Simulation summary

According to a collision-limit estimate on CCSD(T)//PBE0-D3(BJ) with Lindemann falloff, the gas-phase reaction SiBr3CH3 → SiBr2CH3 + Br (remark: not checked against measurements) has a decadic logarithm of the maximum rate coefficient in s⁻¹ at 300 °C in 100 Pa of N2 of -17.5.
According to rev-vdW-DF2, the splitting of surface-bound NH into hydrogen and nitrogen adatoms on the (111) face of rhodium precovered with 13.9 fluorine atoms per square nanometer (A = 1.01 nm²) has a transition-state N–H bond length for the bond being broken of 1.51 angstrom, a magnitude of the TS imaginary frequency with the slab atoms held fixed of 1122 1/cm, a transition-state net Bader charge of the adsorbate of -0.32 e and a ZPE(TS) − ZPE(reactant state) of -0.17 eV.
At the PBEsol level, Sr+Mo co-substituted ZrO2 with the tetragonal P42/nmc structure (cation-site fractions: 3.12% Sr, 3.12% Mo) (fully relaxed, single Zr30SrMoO64 SQS) (remark: not checked against measurements) shows a shortest cell edge in the pseudocubic setting of 5.085 angstrom, an intermediate axis length of the pseudocubic unit cell of 5.097 angstrom and a longest pseudocubic lattice parameter of 5.192 angstrom.
At the r2SCAN+rVV10//rev-vdW-DF2 level, CHNH on N/Ti-terminated TiN(100) (remark: the same calculation in rev-vdW-DF2 missed its lab check) shows a formation energy relative to CH4(g), NH3(g) and H2(g) of 1.94 eV.
At the r²SCAN level, an O atom (neighbours Ga at 1.83 Å (which has 4 O), Ga at 1.87 Å (4 O), Zn at 2.02 Å (4 O); 2.53 Å from the defect) at an O vacancy holding one H (charge -1; as H on metal; the missing O was bonded to 2 In and 1 Zn; nearest metals In at 2.1 Å, In at 2.1 Å, Zn at 2.2 Å, Zn at 2.7 Å and Zn at 3.6 Å) in amorphous InGaZnO4 of low density (4.75 g/cm³) (remark: not checked against measurements; a learned potential made the glass; metals trap two of the electrons, and in HSE06 such forms are almost never as stable as charge +1; without the cell's charged background, about 0.2 eV higher per unit of positive charge; with the core hole its sign may differ) shows an initial-state O 1s binding energy relative to the average for oxygen in the defect-free film of -0.14 eV and an O 1s binding energy shift without final-state effects, relative to the same atom in the absence of the defect of -0.79 eV.
At the RPBE//rev-vdW-DF2 level, MoOBr4* on Mo(110) (remark: the same calculation in rev-vdW-DF2 missed its lab check; some starts fell apart, so it may be short-lived) shows a chemisorption or physisorption energy (negative if bound) of -4.28 eV and an energy of formation from Mo(s), HBr(g), H2O(g) and H2(g) of -5.23 eV.
According to RPBE at r2SCAN's lattice, As_Si-H_i in 4H-SiC (4H, q = 0, Cs symmetry) has an interatomic distance d_H–Si from the defect H, averaged over 3 adjacent Si atoms of 1.809 angstrom.
At the a collision-limit estimate on ωB97M(2)//PBE0-D3(BJ) level, the gas-phase reaction TiI(NMe2)3 → TiI(NMe2)2 + NMe2 (remark: not checked against measurements) shows a log10 of an upper bound on the high-pressure rate constant in s⁻¹ at 200 °C of -17.9, a log10 of an upper bound on the high-pressure rate constant in s⁻¹ at 300 °C of -11.2 and a log10 of an upper bound on the high-pressure rate constant in s⁻¹ at 400 °C of -6.5.
At the HSE06 level, Ge on La's site next to a vacancy of O in hexagonal La2O3 (P-3m1) (in its lowest form at each charge) (remark: not checked against measurements) shows an E_f(strained) − E_f(unstrained) for q = +3 at EF = E_VBM, hydrostatic ΔV/V0 = -1.5% of 36 meV, an E_f(strained) − E_f(unstrained) for q = +3 at EF = E_VBM, hydrostatic ΔV/V0 = +1.5% of -56 meV, a change in defect formation energy at -2% biaxial strain in the (001) plane for charge state +3, with the Fermi level at the VBM of -323 meV, a change in defect formation energy at +2% biaxial strain in the (001) plane for charge state +3, with the Fermi level at the VBM of 434 meV, a change in defect formation energy at -1% strain under uniaxial stress along [100] for charge state +3, most favorable orientation, Fermi level at the VBM of 25 meV and a change in defect formation energy at +1% strain under uniaxial stress along [100] for charge state +3, most favorable orientation, Fermi level at the VBM of -4 meV.
According to PBE0-D3(BJ)//ωB97X-D3(BJ), the gas-phase dissociation SnH3(NHMe) → SnH2(NHMe) + H (remark: not checked against measurements) has a bond dissociation energy at 0 K of 2.89 eV.
At the PBEsol ΔSCF on r2SCAN geometries level, Mo_Sn in tetragonal rutile SnO2 (charge +2, atom: O with 1 Mo at 1.92 Å and 2 Sn at 2.17 to 2.18 Å, 1.9 Å from the defect) (remark: such values missed their lab check) shows an O 1s BE shift vs. pristine crystal of 0.92 eV.
According to harmonic transition-state theory on r2SCAN+rVV10//rev-vdW-DF2, the reaction CH3CH(CH3)NH* → CH3CH(CH3)N* + H* on Si-terminated NiSi2(111) (remark: the same calculation in rev-vdW-DF2 missed its lab check on barriers) has a log10 of the forward rate constant in s⁻¹ at 200 °C of -5.2, a log10 of the forward rate constant in s⁻¹ at 300 °C of -2.1, a log10 of the forward rate constant in s⁻¹ at 400 °C of 0.1 and a log10 of the reverse reaction rate per site in s⁻¹ at unit coverages and 300 °C of 7.9.
At the ωB97M-V//ωB97X-D3(BJ) level, the gas-phase ion-pair formation e⁻ + CFClBrI → CFClI⁺ + Br⁻ + e⁻ (remark: not checked against measurements) shows a thermodynamic threshold (T = 0 K) of 7.05 eV.
According to rev-vdW-DF2, the Ti(C2H5)Cl3* → TiCl3* + C2H5* reaction on aluminum-terminated γ-TiAl(110) has a transition-state Ti–C bond length for the bond being broken of 3.75 angstrom, a magnitude of the TS imaginary frequency with the slab atoms held fixed of 63 1/cm, a transition-state net Bader charge of the adsorbate of -1.90 e and a ZPE(TS) − ZPE(reactant state) of -0.06 eV.
At the r2SCAN with semicore states level, a Ga atom (bonded to 5 O at 1.84 to 2.21 Å) in amorphous In-Ga-Zn oxide (In:Ga:Zn = 2:1:1) (defect-free, quenched sample 3) (remark: such values missed their lab check; a learned potential made the glass) shows a ⁷¹Ga NMR quadrupolar coupling parameter C_Q of -20.2 MHz.
At the harmonic transition-state theory on optB88-vdW//rev-vdW-DF2 level, CH2CHCH(CH2)O* → CH2CH(O)CHCH* + H* on Ir(111) (remark: the same calculation in rev-vdW-DF2 missed its lab check on barriers) shows a log10 of the forward rate constant in s⁻¹ at 200 °C of 7.4, a log10 of the forward rate constant in s⁻¹ at 300 °C of 8.4, a log10 of the forward rate constant in s⁻¹ at 400 °C of 9.1 and a log10 of the reverse reaction rate per site in s⁻¹ at unit coverages and 300 °C of 8.4.
According to transition-state theory with Eckart tunneling on PBE0-D3(BJ)//ωB97X-D3(BJ) (ωB97X-V for some structures), the gas-phase silylation MoCl5 + SiH2Cl2 → Mo(SiHCl2)Cl4 + HCl (remark: not checked against measurements) has a log10(k∞/cm³ molecule⁻¹ s⁻¹) at 100 °C of -25.9, a log10(k∞/cm³ molecule⁻¹ s⁻¹) at 200 °C of -23.6, a log10(k∞/cm³ molecule⁻¹ s⁻¹) at 300 °C of -22.1 and a log10(k∞/cm³ molecule⁻¹ s⁻¹) at 400 °C of -21.0.
At the ωB97M-V//PBE0-D3(BJ) level, the gas-phase reaction InF3(C2H4) → InF3 + C2H4 (remark: this method missed its lab check) shows a reaction enthalpy for bond cleavage at 298 K of 72.5 kJ/mol, a Gibbs free energy of reaction at 298 K and 1 bar of 40 kJ/mol, a Gibbs free energy of reaction at 500 K and 1 bar of 15 kJ/mol and a Gibbs free energy of reaction at 700 K and 1 bar of -8 kJ/mol.
According to LAK ΔSCF on r2SCAN geometries, an O atom (neighbours Ga at 1.90 Å (which has 4 O), Zn at 2.02 Å (5 O), Zn at 2.07 Å (4 O), Zn at 2.10 Å (5 O); 3.96 Å from the defect) at an O vacancy (charge 0; the missing O was bonded to 1 In, 1 Ga and 1 Zn; nearest metals Ga at 1.4 Å, Zn at 1.5 Å, In at 2.8 Å, Ga at 3.3 Å and Zn at 3.5 Å) in amorphous phase of In-Ga-Zn-O with 1:1:4 cation stoichiometry (remark: not checked against measurements; a learned potential made the glass) has an EB(O 1s) − ⟨EB(O 1s, defect-free film)⟩ of -0.25 eV.
According to HSE06-D3(BJ)//r2SCAN+rVV10, the etch step *AlF + HF(g) → *AlF-F + H (on 1 N) (HF splitting its H-F bond) on AlN(0001), with three F for every four top Al atoms (reactant geometry around one N of the site: r(N-Al) = 1.91, 1.91, 1.91, 1.91 Å, in-plane cell area 1.00 nm²) (remark: not checked against measurements; a higher saddle may lie on the way; the polar slab has an unscreened field; the saddle covers only a later part of the step; the saddle covers only part of the step) has a reverse barrier of 0.81 eV.
At the transition-state theory on HSE06-D3(BJ)//r2SCAN+rVV10 level, the reaction O-Mo(NtBu)2(NMe2)* + H2O → O-Mo(NtBu)2(OH)* + HNMe2 (co-reactant's ligand exchange; following O-H* + Mo(NtBu)2(NMe2)2 → O-Mo(NtBu)2(NMe2)* + HNMe2; the grafted Mo is bonded to one O of the surface) on hydroxylated (101) surface of α-cristobalite SiO2, 4.9 OH nm⁻², all single silanols (surface supercell of 1.63 nm²) (remark: r2SCAN+rVV10 missed its lab check on barriers; the products lie above the transition state) shows a log10(k/s⁻¹) from the adsorbed state at 300 °C of 7.2 and a log10(k/s⁻¹) from the adsorbed state at 400 °C of 7.9.
According to rev-vdW-DF2, Al(CH3CH(CH2)CH3)(EtCp) adsorbed on Al/Co-terminated CoAl(110) (remark: this method missed its lab check; the program warned about an electronic state) has a formation energy relative to Al(s), CH4(g) and H2(g) of 6.41 eV.
At the PBEsol on r2SCAN+rVV10 geometries level, a free-standing (101) film of 6 cation layers cut from rutile (P42/mnm) GeO2 (2×1 cell, with 5 H2O taken up on each face per 46 Å² cell) (remark: the same calculation in r2SCAN+rVV10 missed its lab check) shows a surface energy per unit area (mean of both faces, relative to the crystal and free H2O at 0 K) of -0.79 J/m² and an integral adsorption energy per H2O, starting from the uncovered film (negative for exothermic uptake) of -1.386 eV.
At the r2SCAN+rVV10 level, Mo_Se in free-standing monolayer 2H-MoSe2 shows a preferred charge state when the Fermi level lies at the middle of the band gap of 0.00 e.